aqueous oxidation of the Si-Ge bond of SiH-Ge at a corner of a ten-atom cage cut from silicon and capped with H, as on a (111) face, with Si elsewhere (a cluster model of SiGe) by HO2⁻, 3 further explicit waters, etchant at 1 mol/L, multistep oxidation / ωB97M-V/SMD//B3LYP-D4 (remark: this method missed its lab check; the change with temperature is unreliable; ωB97M-V's barriers for Ge and SiGe are far above those from measured etch rates) / largest free energy barrier at 80 °C measured from the reactants or any preceding minimum 70.9 kJ mol⁻¹ / log₁₀(k_TST/s⁻¹) per bond (80 °C, [etchant] = 1 M) 2.4
aqueous cleavage of the Si-O bond of Si(OH)-O at a corner of the prism Si6O9, on the edge between its two triangles, whose other corners bear H (a cluster model of SiO2) by HF, 3 further explicit waters, etchant at 1 mol/L, associative path / ωB97M-V/SMD//B3LYP-D4 (remark: this method missed its lab check; the change with temperature is unreliable) / largest free energy barrier at 80 °C measured from the reactants or any preceding minimum 71.0 kJ mol⁻¹ / log₁₀(k_TST/s⁻¹) per bond (80 °C, [etchant] = 1 M) 2.4
Si-O bond breaking by F⁻(aq) in SiO2 modeled as a Si(OSiH3)2(OH)-OH cluster, 3 further explicit waters, etchant at 1 mol/L, associative path / ωB97M-V/SMD//B3LYP-D4 (remark: this method missed its lab check; the change with temperature is unreliable) / largest free energy barrier at 80 °C measured from the reactants or any preceding minimum 100.7 kJ mol⁻¹ / log₁₀(k_TST/s⁻¹) per bond (80 °C, [etchant] = 1 M) -2.0
aqueous cleavage of the Si-O bond of Si(CH3)3-OSi(OH)3 (a cluster model of a silylated oxide or low-k film) by H2SO4, 3 further explicit waters, etchant at 1 mol/L, its parts already together, direct path with no adduct / ωB97M-V/SMD//B3LYP-D4 (remark: this method missed its lab check; the change with temperature is unreliable) / largest free energy barrier at 80 °C measured from the reactants or any preceding minimum 105.7 kJ mol⁻¹ / base-10 logarithm of the per-bond Eyring rate in s⁻¹ at 80 °C and a pre-associated etchant concentration of 1 mol L⁻¹ -2.8 / largest free energy barrier at 160 °C measured from the reactants or any preceding minimum 121.0 kJ mol⁻¹ / base-10 logarithm of the per-bond Eyring rate in s⁻¹ at 160 °C and a pre-associated etchant concentration of 1 mol L⁻¹ -1.6
reaction of aqueous HF with SiH2(SiH3)-H (a cluster model of silicon) that breaks the Si-H bond, 3 further explicit waters, etchant at 1 mol/L, direct path with no adduct / ωB97M-V/SMD//B3LYP-D4 (remark: this method missed its lab check; the change with temperature is unreliable) / largest free energy barrier at 80 °C measured from the reactants or any preceding minimum 98.4 kJ mol⁻¹ / log₁₀(k_TST/s⁻¹) per bond (80 °C, [etchant] = 1 M) -1.7
reaction Si(GeH3)2F-H + F⁻ (Si-H cleavage, aqueous, SiGe cluster model), 3 further explicit waters, etchant at 1 mol/L, associative path / ωB97M-V/SMD//B3LYP-D4 (remark: this method missed its lab check; the change with temperature is unreliable) / largest free energy barrier at 80 °C measured from the reactants or any preceding minimum 108.1 kJ mol⁻¹ / log₁₀(k_TST/s⁻¹) per bond (80 °C, [etchant] = 1 M) -3.1
the aqueous cleavage of the In-O bond of [In(OH)3-OSi(OH)3]⁻ (a cluster model of a silicate of In) by HCl, 3 further explicit waters, etchant at 1 mol/L, its parts already together, a path on which the metal first binds the new group / ωB97M-V/SMD//B3LYP-D4 (remark: this method missed its lab check; the change with temperature is unreliable; the metal has fewer neighbors than in many solids, so may react far more easily than its film; the metal may hold too few waters; ωB97M-V's barriers on metals are below measured ones; forms with a further bridge, which can be much lower, were left out) / largest free energy barrier at 80 °C measured from the reactants or any preceding minimum 37.0 kJ mol⁻¹ / base-10 logarithm of the per-bond Eyring rate in s⁻¹ at 80 °C and a pre-associated etchant concentration of 1 mol L⁻¹ 7.4
H2PO4⁻ attack on a Si(OH)F2-OSiH3 cluster representing SiO2 with Si–O bond rupture in aqueous medium, 3 further explicit waters, etchant at 1 mol/L, associative path / ωB97M-V/SMD//B3LYP-D4 (remark: this method missed its lab check; the change with temperature is unreliable) / largest free energy barrier at 80 °C measured from the reactants or any preceding minimum 46.5 kJ mol⁻¹ / log₁₀(k_TST/s⁻¹) per bond (80 °C, [etchant] = 1 M) 6.0 / largest free energy barrier at 160 °C measured from the reactants or any preceding minimum 61.7 kJ mol⁻¹ / log₁₀(k_TST/s⁻¹) per bond (160 °C, [etchant] = 1 M) 5.5